Computed values

1. second intermediate in the aqueous cleavage of the Ge-Ge bond of GeH(GeH3)2-GeH3 (a cluster model of germanium) by water, 3 further explicit waters, in pure water, direct path with no adduct; at this point: with the bond broken and a new group on the center: ωB97M-V/SMD//B3LYP-D4 intrinsic atomic orbital charge on the central Ge 0.53 e, intrinsic atomic orbital charge on the leaving Ge -0.30 e, Ge-O Wiberg bond order (new bond) 0.60
2. TS3 structure on the aqueous-phase pathway for Ge–Si scission of Ge(SiH3)(OH)2-SiH3 (a molecular model of SiGe) by the HF2⁻ anion, no further explicit waters, etchant at 1 mol/L, associative path; at this point: 2 H transfers: ωB97M-V/SMD//B3LYP-D4 intrinsic atomic orbital charge on the central Ge 1.37 e, intrinsic atomic orbital charge on the leaving Si -0.10 e